Compound, Space group, System, Theory, Result
Rb2SnPbAsBi, "P3m1, trigonal", "P3m1 site ordering, fraction of unlike pairs = 0%", PBEsol, cell volume per atom 37.2 Å³ per atom
Ba2Ag4Sn3As, P-4m2, -, r²SCAN, cell volume per atom 26.2 Å³ per atom
CoMnB2, "Pmc2_1, orthorhombic", P = 6 GPa, PBEsol, polycrystalline longitudinal elastic wave velocity vl 8.637 km/s; transverse sound velocity vt of the polycrystalline aggregate 4.761 km/s; Debye temperature from elastic constants 801.1 K
SmFe2C2, I4/mmm, -, HSE06, mean density of states in a window of roughly ±0.2 eV centred on EF 0.315 states/eV per atom; electron spin polarization in an energy window around EF 35.94 %; maximum local spin moment 5.263 μB
CrV4Ti, "F-43m, cubic", -, HSEsol, cell volume per atom 13.2 Å³ per atom
Ni9Pt2Co, "P-3m1, trigonal", ε_biax = -0.5% in the (0001) plane, PET-OMat-S (machine-learned potential), E(ε) − E(0) 0.776 meV atom⁻¹; average of the two in-plane principal stresses (tension taken as positive) -2.125 GPa
Pb5Mg2S5Se2, "Cm, monoclinic", "ε_[010] = -2%, uniaxial", PBEsol, cell volume per atom 23.8 Å³ per atom
Cu5Cr, "Cmmm, orthorhombic", -, MACE-MPA-0 (machine-learned potential), Hill-averaged shear modulus GH 40.52 GPa; VRH Young's modulus 109.7 GPa; Poisson's ratio from the Hill-averaged bulk and shear moduli 0.354; polycrystalline longitudinal elastic wave velocity vl 4.686 km/s; transverse sound velocity vt of the polycrystalline aggregate 2.230 km/s; Debye temperature from elastic constants 321.3 K
Ti2PbSr3O9, "P-3m1, trigonal", -, r²SCAN, electron effective mass 0.52 m_0
MgIrSrBa, "R3m, rhombohedral", ε_biax = +2.4% in the (0001) plane, r²SCAN, lattice strain Δd/d0 of the (0001) planes -1.859 %
CuMnO2, P-1, -, LDA, net spin moment 0.00 μ_B/atom
YNi4GaAl2, R-3m, -, PBEsol, E_form -0.53 eV/atom